crystal & symmetry & case & method & remark & result & experimental value \\
\hline
MnNi4 & I4/m & - & HSE06 & doubtful: it relaxed to a cell whose proportions differ from the given one's by over 8% & density of states within about 0.4 eV of the Fermi level 0.352 states/eV per atom; spin polarisation near the Fermi level -37.07 %; largest spin moment on one atom 4.057 μB & Ni0.8Mn0.2 (alloy): ordered moment = 0.98 μB (for Mn, 96 K, in 20 kOe field, neutron diffuse scattering) \\
BaY3Al8 & P3m1 & - & HISS+SOC & - & density of states within about 0.4 eV of the Fermi level 0.435 states/eV per atom & - \\
MgFe2O3 & C2/m & at 4.5 GPa & PBEsol & not the ground state & density of states within about 0.4 eV of the Fermi level 0.569 states/eV per atom; highest zone-centre vibration of the computed cell 506.9 cm⁻¹; largest spin moment on one atom 3.289 μB & - \\
Mn3AuN & P-4m2 & - & PBEsol+SOC & - & density of states within about 0.4 eV of the Fermi level 0.905 states/eV per atom; largest spin moment on one atom 2.917 μB; largest orbital moment on one atom, in size 0.028 μB & - \\
Pt4Pd6LiCu & I4/mmm & - & AM05 & - & density of states within about 0.4 eV of the Fermi level 1.307 states/eV per atom & - \\
La6InAgZn4 & I4/mmm & -2.4% uniaxial strain along [001] & HSE12 & - & density of states within about 0.4 eV of the Fermi level 0.743 states/eV per atom & - \\
Fe3Ni5 & P2/m & - & PBEsol & - & density of states within about 0.4 eV of the Fermi level 1.007 states/eV per atom; spin polarisation near the Fermi level -45.79 %; shear modulus (Hill average) 97.84 GPa; Young's modulus (Hill average) 255.4 GPa; highest zone-centre vibration of the computed cell 292.0 cm⁻¹; largest spin moment on one atom 2.664 μB & - \\
Sc2Pt2Ni2ZnIn & P-4m2 & - & LDA & - & density of states within about 0.4 eV of the Fermi level 0.597 states/eV per atom & - \\
Ta2Nb2Fe & I4/mmm & - & HSE06 & - & density of states within about 0.4 eV of the Fermi level 0.759 states/eV per atom; spin polarisation near the Fermi level -4.90 %; largest spin moment on one atom 2.509 μB & - \\
Ca3AlO & Pm-3m & - & SG4 & - & density of states within about 0.4 eV of the Fermi level 0.555 states/eV per atom & - \\
NbSn3S8 & P-3m1 & - & LDA & - & density of states within about 0.4 eV of the Fermi level 0.305 states/eV per atom & - \\
Sc3CoNiZn & I4/mmm & - & HSE06 & doubtful: the cells may be in different spin or electronic states, so their differences needn't come from the stated change & density of states within about 0.4 eV of the Fermi level 0.486 states/eV per atom; highest zone-centre vibration of the computed cell 273.6 cm⁻¹; energy of mixing from Sc3Co2Zn and Sc3Ni2Zn in the P4/mmm structure 142.2 meV/atom & - \\
Ti3Ni2In & P4/mmm & - & SOGGA11 & - & density of states within about 0.4 eV of the Fermi level 1.288 states/eV per atom & - \\
Sn4S2Se5Te & P3m1 & - & optB88-vdW & - & density of states within about 0.4 eV of the Fermi level 0.181 states/eV per atom & - \\
Ca8SnGeP2 & I4/mmm & - & HSEsol & - & density of states within about 0.4 eV of the Fermi level 0.328 states/eV per atom & - \\
Ti3Zn2Al & P2/m & - & PBEsol & - & density of states within about 0.4 eV of the Fermi level 0.933 states/eV per atom; highest zone-centre vibration of the computed cell 355.3 cm⁻¹ & - \\
Ta2Sn2S7Se & P3m1 & - & OFR2 & - & density of states within about 0.4 eV of the Fermi level 0.314 states/eV per atom & - \\
V8NiPd2Pt & C2/m & - & HSE03 & - & density of states within about 0.4 eV of the Fermi level 0.818 states/eV per atom & - \\
B1 scandium phosphide & - & - & vdW-DF3-opt1 & - & density of states within about 0.4 eV of the Fermi level 0.138 states/eV per atom & - \\
HfPt2Au & I4/mmm & - & r²SCAN & - & density of states within about 0.4 eV of the Fermi level 0.278 states/eV per atom; highest zone-centre vibration of the computed cell 167.0 cm⁻¹ & - \\
Sc4HfTiIn6 & I4/mmm & - & TPSS & doubtful: the cells may be in different spin or electronic states, so their differences needn't come from the stated change & density of states within about 0.4 eV of the Fermi level 0.752 states/eV per atom & - \\
Sc6AlGaN2 & Fm-3m & - & HSE06 & - & density of states within about 0.4 eV of the Fermi level 0.372 states/eV per atom; shear modulus (Hill average) 97.34 GPa; Young's modulus (Hill average) 229.4 GPa; highest zone-centre vibration of the computed cell 520.7 cm⁻¹; energy of mixing from Sc3GaN and Sc3AlN in the Pm-3m structure 0.547 meV/atom; Poisson's ratio (Hill average) 0.179 & - \\
Sc6AlSnC2 & Fm-3m & - & r²SCAN & - & density of states within about 0.4 eV of the Fermi level 0.328 states/eV per atom; shear modulus (Hill average) 90.46 GPa; Young's modulus (Hill average) 211.7 GPa; highest zone-centre vibration of the computed cell 544.4 cm⁻¹; energy of mixing from Sc3AlC and Sc3SnC in the Pm-3m structure -17.07 meV/atom; Poisson's ratio (Hill average) 0.170 & - \\
FeMn4 & I4/m & - & r2SCAN+SOC & - & density of states within about 0.4 eV of the Fermi level 0.874 states/eV per atom; largest spin moment on one atom 2.437 μB; largest orbital moment on one atom, in size 0.032 μB & - \\